DFT results

ZrLaBa$_2$O$_6$ [C2/m, #12], neutral O vacancy (VO) (4-fold site), calculated in a cell of 30 atoms
functional: r2SCAN
mean radial displacement of the defect's first coordination shell (positive outward): 0.045 angstrom
maximum host-atom displacement Δr$_{max}$: 1.060 angstrom

Na2Te3Mo3O16 [C2], neutral O vacancy (site 1 of 8), 24-atom cell
functional: r2SCAN
mean radial displacement of the defect's first coordination shell (positive outward): -0.118 angstrom
maximum host-atom displacement Δr$_{max}$: 0.491 angstrom

Sn$_3$ZnMgO$_8$ [Cm, #8], neutral Sn vacancy (VSn) (site 2 of 2), calculated in a cell of 26 atoms
functional: r2SCAN
mean radial displacement of the defect's first coordination shell (positive outward): 0.210 angstrom
maximum host-atom displacement Δr$_{max}$: 0.301 angstrom

RbGaPH [P3m1], neutral Rb vacancy, 36-atom cell
functional: r2SCAN
mean radial displacement of the defect's first coordination shell (positive outward): -0.320 angstrom
maximum host-atom displacement Δr$_{max}$: 0.409 angstrom

Ni4AgAl5 [P4/mmm], neutral Ag vacancy, 40-atom cell
functional: r2SCAN
mean radial displacement of the defect's first coordination shell (positive outward): -0.045 angstrom
maximum host-atom displacement Δr$_{max}$: 0.073 angstrom

Zn$_2$Ti$_3$N [P4$_1$32, #213], neutral Zn vacancy (VZn), calculated in a cell of 24 atoms
functional: r2SCAN
mean radial displacement of the defect's first coordination shell (positive outward): 0.013 angstrom
maximum host-atom displacement Δr$_{max}$: 0.087 angstrom

ordered Hf$_{0.5}$Zr$_{0.5}$S$_2$ [C2/c, #15], neutral Zr vacancy (VZr), calculated in a cell of 36 atoms
functional: r2SCAN+D3(BJ)
mean radial displacement of the defect's first coordination shell (positive outward): -0.164 angstrom
maximum host-atom displacement Δr$_{max}$: 0.814 angstrom

AlFeMn$_2$ [F-43m, #216], neutral Al vacancy (VAl), calculated in a cell of 32 atoms
functional: r2SCAN
mean radial displacement of the defect's first coordination shell (positive outward): -0.248 angstrom
maximum host-atom displacement Δr$_{max}$: 0.457 angstrom

TiVAl2 [I4/mmm], neutral Ti-on-V antisite, 36-atom cell
functional: r2SCAN
mean radial displacement of the defect's first coordination shell (positive outward): 0.025 angstrom
maximum host-atom displacement Δr$_{max}$: 0.039 angstrom

ordered TaWS$_{1.5}$Se$_{2.5}$ [P3m1, #156], neutral Se vacancy (VSe) (site 1 of 5), calculated in a cell of 48 atoms
functional: r2SCAN+rVV10
mean radial displacement of the defect's first coordination shell (positive outward): -0.054 angstrom
maximum host-atom displacement Δr$_{max}$: 0.061 angstrom

In$_2$Mg$_4$N [I4$_1$/amd, #141], neutral In vacancy (VIn), calculated in a cell of 28 atoms
functional: r2SCAN
mean radial displacement of the defect's first coordination shell (positive outward): -0.013 angstrom
maximum host-atom displacement Δr$_{max}$: 0.182 angstrom

AlPd$_5$Sc$_2$ [Pbam, #55], neutral Pd vacancy (VPd) (next to 2 Al, 6 Pd and 4 Sc), calculated in a cell of 32 atoms
functional: r2SCAN
mean radial displacement of the defect's first coordination shell (positive outward): -0.016 angstrom
maximum host-atom displacement Δr$_{max}$: 0.116 angstrom